Within r²SCAN+rVV10, the reaction OH(surface) + HCl(g) → Cl(surface) + H2O(g) on OH-terminated a-InGaZnO4 (rearranged) after substitution of Cl for 0.9 OH per nm² (in-plane supercell area: 1.16 nm2) (remark: not checked against measurements; one patch of a glass that a learned potential made) is found to have a mean energy change of the reaction on going from zero to this coverage of -0.89 eV.
Within rev-vdW-DF2//r²SCAN+rVV10, Hf(OMe)4 adsorbed on amorphous SiO2 with 4.1 F per nm² (molecular adsorbate, areal density 0.69 nm⁻²) (remark: not checked against measurements; one small patch, and a learned potential made the glass; counts from the monomer, though the vapour can be largely dimers; the surface is metastable, as it has a lower form; at best metastable, as a reacted form is lower in r2SCAN+rVV10) is found to have an Ead (negative values indicate attraction to the surface) of -1.04 eV.
Within transition-state theory on rev-vdW-DF2//r²SCAN+rVV10, the reaction [C2H5O]* + Hf(NMe2)4 → NMe2* + [C2H5O]Hf(NMe2)3 (Hf(NMe2)4 = tetrakis(dimethylamido)hafnium) at a full inhibitor layer of ethanol (bound by EtOH + OH* → C2H5O* + H2O; 5.9 per nm²), less one molecule per cell, on OH-terminated amorphous HfO2 (6.7 OH nm⁻²) (at a gas pressure of 10 Pa, in a 1.19 nm² simulation cell) (remark: not checked against measurements; a higher saddle may lie on the way; an unconfirmed saddle; one patch of a glass that a learned potential made; with estimated vibrations) is found to have a log10 of the site-normalized net reaction rate in s⁻¹ at 150 °C, with competing channels neglected of -30.3, a log10 of the site-normalized net reaction rate in s⁻¹ at 250 °C, with competing channels neglected of -26.0 and a log10 of the site-normalized net reaction rate in s⁻¹ at 350 °C, with competing channels neglected of -23.1.
Within r²SCAN ΔSCF on r²SCAN+rVV10 geometries, an O atom (in C2H5O; bonded to C, and to Si of the surface) of reacted MeCHO (turned into C2H5O (with H from the slab, on Si)) on Si(100)-(2×1), with one H on each dimer atom (coverage 0.85 per nm²) (remark: not checked against measurements; other products may be lower) is found to have a core-level O 1s binding-energy shift (relative to O bonded to C in gaseous MeCHO) of -2.22 eV, an initial-state part of the O 1s shift (relative to O bonded to C in gaseous MeCHO) of 0.27 eV and a final-state (screening) part of the O 1s shift (relative to O bonded to C in gaseous MeCHO) of -2.49 eV.
Sc_Mg in rock-salt magnesia (most stable configuration of each charge state) was studied in HSE06 (remark: not checked against measurements), where its charge-state transition level (+1/0) referenced to the VBM equals 6.27 eV, its pressure coefficient of ε(+1/0) − EV equals 12 meV/GPa and its ∂(E_CBM − ε(+1/0))/∂P equals 53 meV/GPa.